Computed values

SiH2Cl2* dissociation to SiHCl2* + H* over I-precovered (5.9 nm⁻²), Si-terminated C54-TiSi2(111), supercell area of 1.36 nm² by rev-vdW-DF2 (remark: the layer has a lower arrangement that the search missed; the surface itself rearranges; counts from the reactant's rearranged layer; the top may be too high, as its layer is in a higher form than the reactant's) => d(Si–H) at the transition state for the bond being cleaved 2.17 Å, imaginary frequency of the transition state (magnitude, rigid slab) 465 1/cm, net adsorbate charge at the transition state from Bader analysis -0.84 e, zero-point energy contribution to the forward activation barrier -0.07 eV
the reaction Si3H8* → SiH3SiH2SiH2* + H* on Si-terminated tetragonal WSi2(112) precovered with 9.6 Si per nm², 1.24 nm² cell by rev-vdW-DF2 => d(Si–H) at the transition state for the bond being cleaved 1.68 Å, imaginary frequency of the transition state (magnitude, rigid slab) 176 1/cm, net adsorbate charge at the transition state from Bader analysis -0.24 e, zero-point energy contribution to the forward activation barrier -0.06 eV